compound, symmetry, system, theory, remark, result
tetragonal Hf3ZrO8, P-4m2, "+3% biaxial strain in the (110) plane, other dimensions held", PET-OMAD-S (machine-learned potential), -, "energy difference ΔE with respect to the unstrained lattice 25.09 meV atom⁻¹; average in-plane normal stress (+ tensile, − compressive) 11.34 GPa"
tetragonal Ba2CoNiTe4, P4mm, -, SevenNet-l3i5 (machine-learned potential), -, heat of formation -0.9 eV per atom
La-123 (Ba2LaCu3O7), -, +1.6% biaxial strain in the (001) plane, WC, doubtful, N(E) within ~0.4 eV of E_F 0.391 states/eV per atom
tetragonal MgCu2SnS4, I-4, +0.75% uniaxial strain along [001], PBEsol, -, m_h* (harmonic average over directions) 0.250 mₑ; energy difference ΔE with respect to the unstrained lattice 0.135 meV atom⁻¹; applied uniaxial stress (σ > 0 for tension) 0.332 GPa
GeSi2N4, Pm, -3% uniaxial strain along [100], GFN1-xTB (tight binding), -, calculated minimum direct band gap 3.781 eV
Cd2SnGeO6, R3, -, r²SCAN, -, m_h* (harmonic average over directions) 2.035 mₑ
orthorhombic Hf3Si3N8, Imm2, -, GLLB-SC, doubtful, m_h* (harmonic average over directions) 0.712 mₑ
hexagonal TaMoS2Se2, P-6m2, -, PBE+D3(BJ), -, cell parameter a 3.285 angstrom; c lattice constant 12.36 angstrom; ρ_calc 7.173 g/cm³; average nearest-neighbor distance ⟨d_NN⟩ 2.500 angstrom; shortest center-to-vertex distance in the Se coordination polyhedron 2.569 angstrom; largest Se–ligand distance in the first coordination shell 2.569 angstrom
orthorhombic Au3In5Sn3Sb, Amm2, -0.75% biaxial strain in the (001) plane, MACE-MPA-0 (machine-learned potential), -, "energy difference ΔE with respect to the unstrained lattice 0.514 meV atom⁻¹; average in-plane normal stress (+ tensile, − compressive) -0.407 GPa"
TaTi2Co6, C222, -, r²SCAN, -, volume 13 A^3/atom
orthorhombic SnGe2SiO8, Pmmn, -, r²SCAN, -, m_h* (harmonic average over directions) 1.356 mₑ; relative energy vs. Imm2 ordering -2.735 meV atom⁻¹
tetragonal Al5As4Sb, I-4m2, +0.5% biaxial strain in the (001) plane, PBEsol, -, volume 24 A^3/atom
YScAlN3, Amm2, at 12 GPa, r²SCAN, -, volume 11 A^3/atom
cubic Laves phase NaAu2, -, -1.5% biaxial strain in the (001) plane, LDA, -, "DOS at E_F 0.223 states/eV per atom; energy difference ΔE with respect to the unstrained lattice 3.350 meV atom⁻¹; average in-plane normal stress (+ tensile, − compressive) -1.894 GPa"
PbGeCTe, -, "sheet, +2% biaxial strain in its plane", PBEsol, -, "N(E) within ~0.2 eV of E_F 0.237 states/eV per atom; average in-plane stress σ_2D (+ tensile, − compressive) 4.464 N/m"
tetragonal NaYBi6, P4/mmm, at 4.5 GPa, LDA, -, N(E) within ~0.2 eV of E_F 0.454 states/eV per atom